First-principles data

Formula & Space group & System & Method & Remark & Result & observed \\
\hline
Ta2W4CN5 & P3m1 & Ti substituting for W (site 1 of 4), 6.25% Ti & vdW-DF2 & - & DOS within ~0.4 eV of E$_{F}$ 0.365 states/eV per atom & - \\
tetragonal TiV$_{2}$(110) slab & I4/mmm & 10.7 Å film & HSEsol & - & DOS within ~0.2 eV of E$_{F}$ 0.873 states/eV per atom & - \\
orthorhombic CsCuS & Cmcm & neutral sulfur-on-copper antisite ($\mathrm{S_{Cu}}$), 36-atom cell & r2SCAN+D4 & doubtful & net spin magnetic moment per cell 0.267 Bohr magnetons; largest atomic spin magnetic moment 0.024 Bohr magnetons & - \\
rhombohedral In$_{3}$Ga$_{4}$P$_{4}$As$_{3}$ & R3m & neutral phosphorus vacancy ($\mathrm{V_{P}}$) (next to 3 Ga and 1 In), 42-atom cell, from the pure elements & r2SCAN+D3(BJ) & doubtful: it includes the strain energy of another functional's geometry & E$_{form}$ 3.4 eV & - \\
tetragonal ordered Sn$_{0.25}$Si$_{0.75}$ & P-4m2 & - & r²SCAN & - & calculated electronic gap between occupied and empty levels 0.190 eV & - \\
CmCl3 & P63/m & (0001) surface, 4.1 Å film & PBEsol+U & - & net magnetization 1.8 μB per atom & - \\
rhombohedral ordered In$_{0.4}$Al$_{0.6}$P(11-20) slab & R3m & 8.0 Å film & optB88-vdW & - & EA 4.2 eV & - \\
half-Heusler ZrRhSb & - & hafnium incorporated on the zirconium sublattice ($\mathrm{Hf_{Zr}}$), 1 in 8 & DSH & - & calculated largest spacing between adjacent energy levels near the Fermi level 1.344 eV; calculated electronic gap between occupied and empty levels 1.344 eV & - \\
TiCu2Ge & P4/mmm & neutral Cu vacancy, 32-atom cell, from the pure elements & HSE06 & doubtful: it includes the strain energy of another functional's geometry & E$_{form}$ 1.0 eV & - \\
hexagonal ordered Ta$_{0.5}$Nb$_{0.5}$WS$_{4}$ & P-6m2 & neutral tantalum vacancy ($\mathrm{V_{Ta}}$), 48-atom cell & TM & - & DOS within ~0.4 eV of E$_{F}$ 0.326 states/eV per atom & - \\
Zr2TiZn3 & P4/mmm & - & r²SCAN & - & formation energy -0.3 eV/atom & - \\
monoclinic TaW$_{2}$(001) slab & C2/m & 12.1 Å film & optPBE-vdW & - & DOS within ~0.2 eV of E$_{F}$ 0.684 states/eV per atom & - \\
monoclinic MgV$_{2}$O$_{2}$F$_{8}$ & C2/m & 2D sheet, 3 layers & HSE06+D3(BJ) & - & calculated smallest direct gap 5.448 eV & - \\
trigonal Hg$_{2}$Zn$_{4}$S$_{5}$Se & P3m1 & neutral zinc vacancy ($\mathrm{V_{Zn}}$) (site 2 of 4), 36-atom cell, from the pure elements & r2SCAN+D3(BJ)-ATM & - & E$_{form}$ 3.6 eV & - \\
Mg4Pt2Ag & R-3m & Cd substituting for Ag, 1 in 4 & r2SCAN+rVV10 & - & DOS within ~0.4 eV of E$_{F}$ 0.327 states/eV per atom & - \\
Mg14InSn & P4/mmm & neutral N interstitial, 32-atom cell, from the pure elements & WC & doubtful: it includes the strain energy of another functional's geometry & E$_{form}$ -2.0 eV & - \\
tetragonal Ta$_{2}$VW$_{3}$(110) slab & P4/mmm & 6.7 Å film & HSE06 & doubtful: it includes the strain energy of another functional's geometry & specific surface energy 3.3 J/m2 & - \\
rhombohedral Ba$_{2}$AuO$_{2}$I(11-20) slab & R-3m & 4.3 Å film & sX-LDA & - & calculated VBM–CBM gap 3.3 eV & - \\
TiMo3Te8 & Pmm2 & neutral Mo-on-Te antisite (site 4 of 4), 24-atom cell & MS-B86bl & - & DOS within ~0.4 eV of E$_{F}$ 0.551 states/eV per atom & - \\
Sn3GeO8 & Cm & neutral Ge-on-Sn antisite (site 3 of 3), 36-atom cell, from the pure elements & SCAN+rVV10 & doubtful: it includes the strain energy of another functional's geometry & E$_{form}$ 0.2 eV & - \\
orthorhombic NaSr$_{3}$Sb$_{2}$H(010) slab & Immm & 12.2 Å film & PBEsol & doubtful: the gap is so narrow that the bands may be crossed or inverted & calculated VBM–CBM gap 0.1 eV & - \\
monoclinic Au$_{4}$Ag$_{2}$Li$_{3}$ & C2/m & - & LDA & doubtful: it includes the strain energy of another functional's geometry & formation energy -0.4 eV/atom & - \\
L12 Au$_{3}$Cu & - & niobium incorporated on the copper sublattice ($\mathrm{Nb_{Cu}}$), 1 in 8 & r²SCAN & - & ΔE$_{sub}$ 0.8 eV & - \\
Nb4VMn5 & P4/mmm & - & r2SCAN+rVV10 & - & atomic volume 14 A^3/atom & - \\
tetragonal Zr$_{4}$CuP & P4/mcc & - & r²SCAN & - & DOS within ~0.4 eV of E$_{F}$ 0.843 states/eV per atom & - \\
monoclinic Mg$_{3}$Zn$_{8}$Ga & Cm & neutral magnesium vacancy ($\mathrm{V_{Mg}}$) (next to 4 Mg and 12 Zn), 36-atom cell & HSE06 & - & DOS within ~0.4 eV of E$_{F}$ 0.250 states/eV per atom & - \\
monoclinic YRh$_{2}$Pt & C2/m & aluminum incorporated on the platinum sublattice ($\mathrm{Al_{Pt}}$) (site 1 of 2), 1 in 9 & r²SCAN & - & lattice constant a 9.154 angstrom; lattice parameter b 5.282 angstrom; lattice parameter c 9.173 angstrom; doped-site bond distance d$_{avg}$, averaged over the 6 nearest neighbours 2.576 angstrom; ΔV/V (per-atom volumes) -0.140 % & - \\
beta-indium sulfide & - & - & vdW-DF3-opt2 & doubtful: it includes the strain energy of another functional's geometry & formation energy -0.7 eV/atom & formation enthalpy -85 kcal/mol, or -0.737 eV/atom (298 K) \\
monoclinic TaMoIr$_{4}$Co$_{2}$ & Pm & - & MACE-MPA-0 (machine-learned potential) & - & atomic volume 14 A^3/atom & - \\
NbAu2 & P6/mmm & Mo substituting for Nb, 1 in 9 & LDA (VWN) & - & DOS within ~0.4 eV of E$_{F}$ 0.465 states/eV per atom & - \\
monoclinic RhClI$_{2}$ & C2/m & 2D sheet, 1 layer & LDA & - & ionization potential 5.6 eV & - \\
MgCd4Hg3S8 & P3m1 & neutral Cd vacancy (site 4 of 4), 48-atom cell, from the pure elements & GAM & doubtful: it includes the strain energy of another functional's geometry & E$_{form}$ 3.9 eV & - \\